crystal & space group & system & functional & remark & result \\
\hline
amorphous 3:1:1 indium-gallium-zinc oxide & - & Ga atom (bonded to 4 O at 1.83 to 1.99 Å), defect-free, melt-quenched sample 7 & r²SCAN with semicore states & such values missed their lab check; a learned potential made the glass & ⁷¹Ga NMR quadrupolar coupling parameter C_Q 21.6 MHz \\
BiSbTe$_3$ & P2/m & lithium at the antimony position, chemically ordered alloy, growth conditions giving the lowest formation energy, Δμ(Li) = -1.77 eV, Δμ(Sb) = -0.33 eV with respect to elemental Li and Sb & r²SCAN+rVV10 with HSE06 band edges & an unsure finite-size correction; not checked against measurements & energy of formation for net charge -2 with the electron chemical potential at the VBM 0.64 eV; formation energy with the Fermi level at midgap 0.04 eV \\
c-indium oxide & - & hydrogen–molybdenum complex ($\mathrm{H_{i}}$–$\mathrm{Mo_{In}}$), 6-fold O-coordinated In site, mean distance 2.19 Å, total magnetic moment 1 μB for q = +3 and 2 μB for q = +2 & DD-r²SCAN & a lower electronic state was found; the pair isn't bound at some charges; such values missed their lab check & vertical PL energy, conduction band electron captured by the defect at q = +3 0.07 eV; vertical defect-to-conduction-band transition energy, initial charge +2 2.31 eV \\
CoSi & P213 & B migration by the interstitial mechanism, under 1 bar each of B2H6 and H2, as if the solution stayed dilute and no compound formed & r²SCAN+rVV10 + harmonic transition-state theory on rescaled r²SCAN geometries and vibrations & not checked against measurements & base-10 logarithm of the permeability in atoms per meter per second at 100 °C -32.6; base-10 logarithm of the permeability in atoms per meter per second at 400 °C -5.7; base-10 logarithm of the permeability in atoms per meter per second at 800 °C 7.0 \\
rutile tin dioxide & - & hydrogen–nitrogen complex ($\mathrm{H_{i}}$–$\mathrm{N_{O}}$), charge 0, Cs symmetry, atom: the defect's N, with 1 H and 3 Sn as neighbours & r2SCAN meta-GGA & - & largest principal self-force constant with all other atoms frozen 44.7 eV/Å²; on-site IFC (intermediate axis, other atoms fixed) 27.3 eV/Å²; self-force constant along the softest principal axis with the rest of the lattice frozen 18.7 eV/Å² \\
tantalum nitride & Fm$\bar{3}$m & free-standing [100] nanowire (d = 0.43 nm), 6 atoms/cell, cell formula Ta$_3$N$_3$, 300 K, I ∥ wire axis & PBEsol + non-self-consistent spin-orbit coupling on rescaled r²SCAN geometries & not checked against measurements & Sharvin conductance 2.44 G₀; ballistic conductance per unit area 1.32 ×10¹⁵ S/m²; Sharvin conductance per unit area relative to the bulk value 0.932; conductivity normalised by its bulk value at the same constant τ 0.534 \\
rhombohedral barium titanate & - & zirconium at the barium position & HSE06 hybrid DFT & not converged with the cell's size & FWHM at 300 K of the luminescence from hole capture by a centre of charge +1 0.67 eV \\
Ga-Zn-O in the amorphous phase (Ga:Zn at. ratio 1:1) & - & Zn atom (bonded to 4 O at 1.93 to 2.03 Å), defect-free, melt-quenched sample 8 & LAK on r²SCAN geometries & such values missed their lab check; a learned potential made the glass & ⁶⁷Zn quadrupolar coupling constant C_Q 22.3 MHz \\